amorphous InGaZnO4 with a low mass density of 5.24 g cm⁻³, Zn atom (bonded to 4 O at 1.89 to 2.10 Å), quenched, defect-free, sample ID 3 by r2SCAN with semicore states (remark: such values missed their lab check; a learned potential made the glass) => quadrupole coupling C_Q of ⁶⁷Zn 24.7 MHz